Calculated properties

We ran PBEsol on GeSiO4 (P2) and found that its average electron effective mass is 0.50 m_0.

Experimentally, GeBi4Te7 (P-3m1) has an electron mass of 0.27 m_e (298 K, conductivity mass, strongly degenerate n-type, plasma-edge reflectivity). When GeBi₄Te₇ (P3̄m1) is calculated with rev-vdW-DF2, the average electron effective mass is 0.11 m_0.

We ran PBE on Cu₃CsS₂ (P3̄m1) (-1.5% uniaxial strain parallel to [11̄00]) (remark: doubtful) and found that its average electron effective mass is 0.48 m_0.

When PbGa₂CaO₆ (R3̄) (under an applied pressure of 3 GPa) is calculated with r2SCAN, the average electron effective mass is 0.40 m_0.

When TiZrBa₂O₆ (Amm2) ((001) biaxial strain, ε = +2%) is calculated with PBEsol, the average electron effective mass is 1.59 m_0.

We ran PBE on Cs₂Se₅ (P2₁2₁2₁) (remark: doubtful: the k-points may have missed a band edge, or a crossing of bands) and found that its average electron effective mass is 1.19 m_0.

We ran PW91 on Ge3SiO8 (P2/m) (+1.6% biaxial strain in the (010) plane) and found that its average electron effective mass is 0.28 m_0.

We ran PBE on SnGaAlCd₃O₈ (Cm) ((010) biaxial strain, ε = -1%) and found that its average electron effective mass is 0.18 m_0.

When calcium bromide chloride (CaBrCl) (P2/m) ((001) biaxial strain, ε = -1.2%) is calculated with PBE, the average electron effective mass is 0.73 m_0.

When LaYSi₂O₇ (C2) is calculated with PBEsol, the average electron effective mass is 0.57 m_0.

We ran PBE on LaMgKN₂ (P4̄m2) (under an applied pressure of 3 GPa) (remark: doubtful: the gap is so narrow that the bands may be inverted) and found that its average electron effective mass is 0.31 m_0.

We ran r2SCAN+rVV10 on Ta₂ScLaS₈ (Cm) (remark: doubtful) and found that its average electron effective mass is 0.57 m_0.